Simulation summary

r²SCAN predicts that CaLaP2Pd2 in No. 194 has a N_3d(E_F) of Ca in states/(eV·Ca atom) of 0.11, a N_5d(E_F) of La in states/(eV·La atom) of 0.19, a N_4f(E_F) of La in states/(eV·La atom) of 0.041, a N_4d(E_F) of Pd in states/(eV·Pd atom) of 0.20 and a N_3p(E_F) of P in states/(eV·P atom) of 0.27. r²SCAN gives Y6AuSe2S3 in C2/m a N_4d(E_F) of Y in states/(eV·Y atom) of 0.56, a N_5d(E_F) of Au in states/(eV·Au atom) of 0.050, a N_4p(E_F) of Se in states/(eV·Se atom) of 0.059 and a N_3p(E_F) of S in states/(eV·S atom) of 0.073. r²SCAN predicts that CuMgNi2 in No. 139 has a N_3d(E_F) of Ni in states/(eV·Ni atom) of 0.76 and a N_3d(E_F) of Cu in states/(eV·Cu atom) of 0.16. r2SCAN+rVV10 gives FeTaTe4 in No. 12 a N_3d(E_F) of Fe in states/(eV·Fe atom) of 0.27, a N_5d(E_F) of Ta in states/(eV·Ta atom) of 0.36, a N_5s(E_F) of Te in states/(eV·Te atom) of 0.007 and a N_5p(E_F) of Te in states/(eV·Te atom) of 0.18. r²SCAN predicts that La3Ni2Si2 in No. 71 has a N_5d(E_F) of La in states/(eV·La atom) of 0.78, a N_4f(E_F) of La in states/(eV·La atom) of 0.077, a N_3d(E_F) of Ni in states/(eV·Ni atom) of 0.63 and a N_3p(E_F) of Si in states/(eV·Si atom) of 0.54. r2SCAN+rVV10 gives Al2Ce3I2 in No. 12 a N_5d(E_F) of Ce in states/(eV·Ce atom) of 0.70, a N_4f(E_F) of Ce in states/(eV·Ce atom) of 0.40, a N_3p(E_F) of Al in states/(eV·Al atom) of 0.15 and a N_5p(E_F) of I in states/(eV·I atom) of 0.031. r2SCAN+U predicts that Ba3MoO9Ta2 in No. 164 has a N_5d(E_F) of Ba in states/(eV·Ba atom) of 0.038, a N_5d(E_F) of Ta in states/(eV·Ta atom) of 0.61, a N_4d(E_F) of Mo in states/(eV·Mo atom) of 0.26 and a N_2p(E_F) of O in states/(eV·O atom) of 0.025. r²SCAN predicts that Au8GaSc2 in No. 71 has a N_3d(E_F) of Sc in states/(eV·Sc atom) of 0.54, a N_5d(E_F) of Au in states/(eV·Au atom) of 0.053, a N_4s(E_F) of Ga in states/(eV·Ga atom) of 0.083 and a N_4p(E_F) of Ga in states/(eV·Ga atom) of 0.24. r2SCAN+rVV10 predicts that Cs3Sn4Cl12 in Im-3m has a N_5s(E_F) of Sn in states/(eV·Sn atom) of 0.22, a N_5p(E_F) of Sn in states/(eV·Sn atom) of 0.067 and a N_3p(E_F) of Cl in states/(eV·Cl atom) of 0.089. r²SCAN predicts that Ti5Ru4In in P4/mmm has a N_3d(E_F) of Ti in states/(eV·Ti atom) of 0.39, a N_4d(E_F) of Ru in states/(eV·Ru atom) of 0.086, a N_5s(E_F) of In in states/(eV·In atom) of 0.001 and a N_5p(E_F) of In in states/(eV·In atom) of 0.069. r²SCAN gives ordered MgHf0.5Zr0.5 in No. 99 a N_5d(E_F) of Hf in states/(eV·Hf atom) of 0.67 and a N_4d(E_F) of Zr in states/(eV·Zr atom) of 0.71. r²SCAN gives Hf2InZn in No. 139 a N_5d(E_F) of Hf in states/(eV·Hf atom) of 1.11, a N_3d(E_F) of Zn in states/(eV·Zn atom) of 0.016, a N_5s(E_F) of In in states/(eV·In atom) of 0.012 and a N_5p(E_F) of In in states/(eV·In atom) of 0.29. r²SCAN predicts that Ga2Mg8Si in No. 12 has a N_4s(E_F) of Ga in states/(eV·Ga atom) of 0.039, a N_4p(E_F) of Ga in states/(eV·Ga atom) of 0.22 and a N_3p(E_F) of Si in states/(eV·Si atom) of 0.15. r2SCAN+rVV10 predicts that AsGaGeSr2 in No. 11 has a N_4d(E_F) of Sr in states/(eV·Sr atom) of 0.014, a N_4s(E_F) of Ga in states/(eV·Ga atom) of 0.001, a N_4p(E_F) of Ga in states/(eV·Ga atom) of 0.023, a N_4s(E_F) of Ge in states/(eV·Ge atom) of 0.00, a N_4p(E_F) of Ge in states/(eV·Ge atom) of 0.006 and a N_4s(E_F) of As in states/(eV·As atom) of 0.00. r²SCAN predicts that GeScTb in No. 139 has a N_5d(E_F) of Tb in states/(eV·Tb atom) of 0.49, a N_3d(E_F) of Sc in states/(eV·Sc atom) of 0.84, a N_4s(E_F) of Ge in states/(eV·Ge atom) of 0.006 and a N_4p(E_F) of Ge in states/(eV·Ge atom) of 0.13. r2SCAN+rVV10 gives Ba2CuRh in No. 194 a N_5d(E_F) of Ba in states/(eV·Ba atom) of 0.24, a N_4d(E_F) of Rh in states/(eV·Rh atom) of 0.29 and a N_3d(E_F) of Cu in states/(eV·Cu atom) of 0.12.